First-principles data

1. monoclinic HfO₂, Zr–Sr complex (Zr_Hf–Sr_Hf), charge -1, spin 1/2, about C1 symmetry, nucleus: O with 1 O at 2.09 Å and 4 Hf at 2.18 to 2.42 Å, 2.09 Å from the atom with the most spin: HSE06 ¹⁷O A-tensor eigenvalue of smallest magnitude -15.1 MHz, ¹⁷O principal hyperfine coupling constant (middle by magnitude) -16.2 MHz, principal component of A(¹⁷O) with the largest absolute value -213 MHz, core-polarisation term of the isotropic ¹⁷O HFCC 56.2 MHz
2. beta-Ga₂O₃ (space group C2/m), Zn–N complex (Zn_Ga–N_O), charge +3, spin 1/2, on the Ga site with 4 O at a mean 1.84 Å and the O site with 3 Ga at a mean 1.91 Å, about Cs symmetry, nucleus: O with 1 N at 1.36 Å and 2 Ga at 1.97 to 2.25 Å, 1.36 Å from the atom with the most spin, mean of 2 alike: HSE06 ¹⁷O A-tensor eigenvalue of smallest magnitude 7.52 MHz, ¹⁷O principal hyperfine coupling constant (middle by magnitude) 10.0 MHz, principal component of A(¹⁷O) with the largest absolute value -58.3 MHz, core-polarisation term of the isotropic ¹⁷O HFCC 15.9 MHz
3. α-Al₂O₃ (space group R3̄c), Rh substitutional on Al (Rh_Al), charge -1, spin 1/2, about C1 symmetry, nucleus: O with 3 Al at 1.81 to 1.94 Å and 1 Rh at 2.03 Å, 2.03 Å from the atom with the most spin, mean of 2 alike: HSE06 ¹⁷O A-tensor eigenvalue of smallest magnitude -7.81 MHz, ¹⁷O principal hyperfine coupling constant (middle by magnitude) -8.06 MHz, principal component of A(¹⁷O) with the largest absolute value -14.4 MHz, core-polarisation term of the isotropic ¹⁷O HFCC 0.77 MHz
4. HfZrO₄ (space group Pc), Zn substitutional on Hf (Zn_Hf), polar orthorhombic phase, Hf and Zr in alternate (001) planes, charge -1, spin 1/2, about C1 symmetry, nucleus: O with 2 Zr at 2.05 to 2.14 Å and 1 Hf at 2.15 Å, 2.77 Å from the atom with the most spin: HSE06 (remark: this charge is never the stable one) ¹⁷O A-tensor eigenvalue of smallest magnitude -1.07 MHz, ¹⁷O principal hyperfine coupling constant (middle by magnitude) -1.17 MHz, principal component of A(¹⁷O) with the largest absolute value -14.2 MHz, core-polarisation term of the isotropic ¹⁷O HFCC 3.42 MHz
5. monoclinic ZrO₂ (space group P2₁/c), N–Cl complex (N_O–Cl_O), charge -1, spin 1/2, on the O site with 4 Zr at a mean 2.21 Å and the O site with 3 Zr at a mean 2.09 Å, about C1 symmetry, nucleus: O with 4 Zr at 2.10 to 2.31 Å, 2.1 Å from the atom with the most spin: HSE06 ¹⁷O A-tensor eigenvalue of smallest magnitude 6.89 MHz, ¹⁷O principal hyperfine coupling constant (middle by magnitude) 9.62 MHz, principal component of A(¹⁷O) with the largest absolute value -11.7 MHz, core-polarisation term of the isotropic ¹⁷O HFCC 2.98 MHz